Calculated properties

Calculations on the (100) surface plane of ScRh<sub>2</sub>Al (space group Fm-3m, #225) (terminated by a half layer of Rh, with ScAl beneath) with r²SCAN yield a surface energy of 2.27 J/m2.
With r²SCAN, we obtain for the (0001) surface plane of SrMg<sub>2</sub> Laves phase (terminated by a half layer of Mg, with Sr beneath) a surface energy of 0.69 J/m2.
Calculations on the (010) surface plane of Ni<sub>7</sub>PtSi<sub>8</sub> (space group P-1, #2) (Ni-terminated, with Si, Ni and Si beneath) with r²SCAN yield a surface energy of 1.84 J/m2.
Calculations on the (100) surface plane of C<sub>3</sub>H<sub>4</sub>KN<sub>7</sub>O (space group P2<sub>1</sub>, #4) (terminated by 2 H, with CN (out of CH<sub>2</sub>N), a half layer of N<sub>4</sub>O<sub>2</sub>, C, 2 H (out of CH<sub>2</sub>N) and C beneath) with r2SCAN+rVV10 yield a surface energy of 0.26 J/m2.
Calculations on the (100) surface of Fe3B2 (space group P4/mbm) (ending in half a plane of Fe over B) with r²SCAN yield a surface energy of 3.07 J/m2.
With r2SCAN+U, we obtain for the (100) surface plane of calcium-ferrite-type CaCr<sub>2</sub>O<sub>4</sub> (Ca-terminated, with O beneath) a surface energy of 1.75 J/m2.
Calculations on the (116) surface plane of Bi<sub>3</sub>O<sub>2</sub>S<sub>3</sub> (space group I4/mmm, #139) (Bi<sub>2</sub>S-terminated, with Bi beneath) with r2SCAN+rVV10 yield a surface energy of 0.57 J/m2.
With r²SCAN, we obtain for the (010) surface plane of Na<sub>2</sub>CrO<sub>4</sub>·4H<sub>2</sub>O (space group P2<sub>1</sub>/c, #14) (OH-terminated, with H beneath) a surface energy of 0.30 J/m2.
With r²SCAN, we obtain for the (100) surface plane of Rb<sub>2</sub>BeF<sub>4</sub> (space group Pnma, #62) (Rb-terminated, with F beneath) a surface energy of 0.38 J/m2.
With r²SCAN, we obtain for the (111) surface plane of Ba<sub>2</sub>LaTaO<sub>6</sub> (space group C2/m, #12) (O-terminated, with O and O beneath) a surface energy of 0.92 J/m2.
Calculations on the (100) surface plane of Sr<sub>2</sub>Cu<sub>3</sub>O<sub>5</sub> (space group Cmmm, #65) (Sr<sub>2</sub>Cu<sub>3</sub>O<sub>5</sub>-terminated, with Sr<sub>2</sub>Cu<sub>3</sub>O<sub>5</sub> beneath) with r²SCAN yield a surface energy of 1.10 J/m2.
With r²SCAN, we obtain for the (103) surface plane of Mg<sub>5</sub>Zn (space group P4/mmm, #123) (Mg-terminated, with Mg and MgZn beneath) a surface energy of 0.64 J/m2.
Calculations on the (001) surface plane of U<sub>2</sub>PtC<sub>2</sub> (space group I4/mmm, #139) (terminated by a half layer of Pt, with U beneath) with r²SCAN yield a surface energy of 1.94 J/m2.
Calculations on the (10-11) surface plane of SmIr<sub>3</sub>B<sub>2</sub> (space group P6/mmm, #191) (terminated by a half layer of Ir, with B beneath) with r²SCAN yield a surface energy of 1.83 J/m2.
Calculations on the (010) surface plane of rossite (CaV<sub>2</sub>O<sub>6</sub>·4H<sub>2</sub>O) (H-terminated, with O (out of OH), H (out of OH), H and O beneath) with r²SCAN yield a surface energy of 0.32 J/m2.
With r2SCAN+rVV10, we obtain for the (101) surface plane of chalcopyrite In<sub>0.5</sub>Ga<sub>0.5</sub>As (terminated by a half layer of As, with In beneath) a surface energy of 0.97 J/m2.
With r²SCAN, we obtain for the (31-1) surface of Ca2ZrTiN4 (space group P2/m) (ending in Ca2ZrTiN4 over Ca2ZrTiN4) a surface energy of 1.74 J/m2.
Calculations on the (31-1) surface of ThTi2O6 (space group C2/c) (ending in 2 O over O) with r²SCAN yield a surface energy of 0.98 J/m2.
With r2SCAN+U, we obtain for the (001) surface plane of BaMoOF<sub>4</sub> (space group Pbcm, #57) (terminated by a half layer of O, with F beneath) a surface energy of 0.54 J/m2.
With r²SCAN, we obtain for the (10-11) surface plane of InP<sub>3</sub> (space group R-3m, #166) (In-terminated, with P beneath) a surface energy of 0.48 J/m2.
Calculations on the (010) surface plane of K<sub>3</sub>Zr(SO<sub>4</sub>)F<sub>5</sub>·H<sub>2</sub>O (space group P2<sub>1</sub>/c, #14) (terminated by O (out of SO<sub>2</sub>), with H, O, SO (out of SO<sub>2</sub>), H, O, O, 2 K, F, K, ZrF<sub>2</sub>, F, F, F, F, ZrF<sub>2</sub>, K, F, 2 K, O, O, H and SO<sub>2</sub> beneath) with r²SCAN yield a surface energy of 0.27 J/m2.
Calculations on the (011) surface plane of Ba<sub>3</sub>Sr<sub>4</sub>O<sub>7</sub> (space group Immm, #71) (terminated by a half layer of Ba, with O, Ba, O and Sr beneath) with r²SCAN yield a surface energy of 0.64 J/m2.
Calculations on the (001) surface plane of FeB-type YCu (space group Pnma, #62) (YCu-terminated, with YCu beneath) with r²SCAN yield a surface energy of 1.30 J/m2.
With r²SCAN, we obtain for the (111) surface plane of RhGa<sub>3</sub> (space group P4<sub>2</sub>/mnm, #136) (terminated by a half layer of Ga, with Ga beneath) a surface energy of 0.91 J/m2.